{"formula": "tetragonal InSc2BSb4", "sg": "No. 115", "xc": "r2SCAN meta-GGA", "mass per unit volume [g cm⁻³]": 4.744, "⟨d_NN⟩ [Å]": 2.671, "unit-cell parameter a [Å]": 4.245, "c-axis length [Å]": 13.65, "⟨d_NN⟩ (Sc site, 4-fold coordination) [Å]": 2.843}
{"formula": "tetragonal Mg6CdAl", "sg": "No. 123", "xc": "HSE06 hybrid DFT", "electronic DOS in a window of about ±0.2 eV centered on the Fermi energy [states/eV per atom]": 0.353}
{"formula": "monoclinic ordered Sc0.5Al0.5N", "sg": "No. 8", "xc": "DFT-LDA", "orientationally averaged effective hole mass (harmonic average) [m0]": 0.330}
{"formula": "tetragonal NaBeAs", "sg": "No. 129", "xc": "SevenNet-0 (machine-learned potential)", "E_form [eV/atom]": -0.45}
{"formula": "rhombohedral BiSbSeTe2", "sg": "No. 160", "xc": "rVV10", "cell volume per atom [Å^3/atom]": 33.0}
{"formula": "KMn2H7", "sg": "Cmmm", "xc": "DFT (PBEsol)", "remark": "without LO-TO splitting", "highest-frequency Γ mode without LO–TO splitting [cm⁻¹]": 1568}
{"formula": "monoclinic CrRu2Ir6", "sg": "No. 12", "case": "-0.8% biaxial strain in the (001) plane", "xc": "r2SCAN meta-GGA", "electronic DOS in a window of about ±0.2 eV centered on the Fermi energy [states/eV per atom]": 0.853, "E(ε) − E(0) [meV/atom]": 4.167, "avg. in-plane stress (+ = tension) [GPa]": -6.149}
{"formula": "trigonal ordered Hf0.5Zr0.5SiC2", "sg": "No. 156", "xc": "r2SCAN meta-GGA", "optical transition energy (median) [eV]": 4.159}